Calculated properties

When Cu6LaBa2 in P6/mmm is calculated with DFT-r2SCAN, the formation energy is -0.02 eV/atom.

When GaCu8Mg3 in R3m is calculated with DFT-r2SCAN, the formation energy is -0.10 eV/atom.

We ran DFT-r2SCAN on AuPd2Ta in Pmmm and found that its formation energy is -0.30 eV/atom.

When Sr(SH)2·2H2O in C2/m is calculated with r2SCAN+rVV10, the formation energy is -1.06 eV/atom.

When BiNi2Te in P-6m2 is calculated with DFT-r2SCAN, the formation energy is -0.08 eV/atom.

When CrW3B3 in Cmcm is calculated with DFT-r2SCAN, the formation energy is -0.35 eV/atom.

We ran r2SCAN+U on Co3BiO8 in P21 and found that its formation energy is -0.87 eV/atom.

We ran DFT-r2SCAN on ZnPd2Ba in Pmmn and found that its formation energy is -0.60 eV/atom.